DFT results

r2SCAN meta-GGA run on Na2PO3 (space group P-31m) finished: net magnetic moment μ = 0.0 μB per atom
G0W0@r²SCAN run on Lu(OH)Br2 (space group P-1), start: r²SCAN finished: minimum direct G0W0 band gap (r2SCAN starting point) = 7.23 eV, difference between the direct and fundamental band gaps (G0W0 from r2SCAN) = 0.00 eV
r2SCAN meta-GGA run on PbF4 (space group R-3) finished: ΔEf = -2.0 eV per atom [expt.: PbF4 (I4/mmm): formation enthalpy -225.1 kcal/mol, or -1.952 eV/atom (single crystal, 298 K)]
DFT (PBE) run on NdPtSn (space group Pnma) finished: ΔEf = -1.0 eV per atom
PET-MAD, by heating in classical dynamics run on Cs2ZnCl2F2 (space group Pnma), temperature: 800 finished: temperature of the first symmetry change of the time-averaged structure in molecular dynamics with a universal interatomic potential = 75 K
r2SCAN meta-GGA run on CaZnGe (space group P6_3/mmc) finished: compression modulus = 57 GPa
r²SCAN+U run on NiO (space group P-3m1) finished: ΔEf = -1.2 eV per atom [expt.: NiO (rocksalt, Fm-3m): formation enthalpy -239.7 kJ/mol (298 K)]
r2SCAN meta-GGA run on Cs5Ni4O9 (space group Imm2) finished: ΔEf = -1.3 eV per atom